First-principles data

Q: What does HISS give for a (11-20)-oriented Sc4GaGeC2 surface (P-6m2) (6.5 Å thin film) (remark: doubtful)?
A: The electronic DOS in a window of about ±0.2 eV centered on the Fermi energy is 0.191 states/eV per atom.

Q: What does DFT (PBEsol) give for LaY2Li2Ag (I4mm)?
A: The electronic DOS in a window of about ±0.4 eV centered on the Fermi energy is 1.145 states/eV per atom and the LaY2Ag3–LaY2Li3 mixing energy (P4/mmm endmembers as reference) is -18.51 meV per atom.

Q: What does DFT (PBEsol) give for IrRh2 (I4_1/amd)?
A: The electronic DOS in a window of about ±0.4 eV centered on the Fermi energy is 1.201 states/eV per atom.

Q: What does DFT (PBEsol) give for the neutral H_{i} defect in Ra2YMoO6 (Fm-3m) (pure-element reservoirs, 30-atom supercell) (remark: doubtful: the cell's symmetry or starting geometry may have kept it from a lower structure)?
A: The formation energy E_f is 2.30 eV.

Task: estimate the r2SCAN meta-GGA result for Ag3ScBi2 (C2/m).
Answer: computed energy band gap 0.00 eV

Q: What does MACE-MPA-0 (machine-learned potential) give for the As_{Ag} defect in AgInSe2 (R-3m) (1 out of 13)?
A: The energy of substitution is 0.30 eV.

Task: estimate the r²SCAN+SOC result for a (100)-oriented NaAcPb2S4 surface (I4/mmm) (14.8 Å thin film) (remark: doubtful: it includes the strain energy of another functional's geometry).
Answer: surface formation energy 0.37 J m⁻²

Task: estimate the DFT (PBEsol) result for the W_{Pd} defect in TaPd (P4/nmm) (W doping level: 12.5%).
Answer: electronic DOS in a window of about ±0.4 eV centered on the Fermi energy 0.668 states/eV per atom

Q: What does r2SCAN meta-GGA give for the neutral P_{Ag} defect in RbKAgP (Amm2) (32-atom supercell)?
A: The maximum host-atom displacement Δr_max is 0.571 Å.

Task: estimate the HSE06 hybrid DFT result for the Pb_{Ge} defect in Zr3GeO8 (I-42m) (1 out of 4).
Answer: computed largest spacing between adjacent energy levels near the Fermi level 4.578 eV and computed energy gap between occupied and unoccupied states 4.578 eV

Task: estimate the WC result for Bi substituting for Se (next to 3 Ga) in a sheet of GaAlSe2 (25% Bi) (remark: doubtful).
Answer: work function Φ 4.99 eV

Task: estimate the DFT (PBEsol) result for the Pb_{In} defect in La7In (Fm-3m) (1 out of 4).
Answer: energy of substitution -0.22 eV

Q: What does DFT (PBEsol) give for a (001)-oriented LaFeSi2 surface (Cmcm) (10.0 Å thin film)?
A: The electronic DOS in a window of about ±0.2 eV centered on the Fermi energy is 0.770 states/eV per atom, the spin polarisation near the Fermi level is -30.99 % and the maximum local spin moment is 1.647 Bohr magnetons.

Task: estimate the r2SCAN meta-GGA result for Cr substituting for Sb in Cu3SbS4 (Pmn21) (1 in 4).
Answer: energy of substitution -1.42 eV

Task: estimate the r2SCAN meta-GGA result for the neutral V_{Se} defect (site 2 of 3) in Zn8S4Se3Te (P3m1) (pure-element reservoirs, 48-atom supercell).
Answer: formation energy E_f 3.88 eV

Q: What does DFT (PBEsol) give for a (11-20)-oriented Nb2Co3Zn2 surface (R-3m) (10.5 Å thin film)?
A: The net spin moment is 0.07 μB per atom.

Task: estimate the r2SCAN meta-GGA result for Ag substituting for Ni (next to 4 Co, 4 Fe and 4 Ni) in MnFeCo2Ni4 (P4mm) (1 in 16).
Answer: unit-cell parameter a 3.523 Å, c lattice constant 7.286 Å, average of the 12 shortest interatomic distances from the doping site 2.572 Å and relative change in volume per atom 1.952 %

Task: estimate the DFT (PBEsol) result for the neutral V_{La} defect in LaCoC (P4_2/mmc) (pure-element reservoirs, 24-atom supercell).
Answer: formation energy E_f 5.30 eV

Q: What does MACE-MPA-0 (machine-learned potential) give for the Bi_{Mg} defect (4-fold site) in RbMg4Sb3 (R-3m) (1 out of 16)?
A: The energy of substitution is 1.53 eV.

Q: What does r2SCAN meta-GGA give for MgZn2NiO4 (Cmmm)?
A: The net spin moment is 0.25 μB per atom.

Q: What does DFT-LDA give for the Te_{As} defect (next to 1 Ga and 3 In) in In2GaAlAs4 (Pm) (1 out of 16)?
A: The computed energy gap between occupied and unoccupied states is 0.000 eV.

Q: What does HSE06 hybrid DFT give for a (11-20)-oriented CsLaTe2 surface (R-3m) (14.1 Å thin film)?
A: The computed energy band gap is 2.20 eV.

Task: estimate the MACE-MPA-0 (machine-learned potential) result for the neutral Sr_{i} defect in Sr3Gd4O9 (R3) (pure-element reservoirs, 32-atom supercell).
Answer: formation energy E_f 0.73 eV

Task: estimate the WC result for the (101) surface of TaNb4Mn5 (P4/mmm) (11.9 Å film) (remark: doubtful: it includes the strain energy of another functional's geometry).
Answer: surface formation energy 3.63 J m⁻²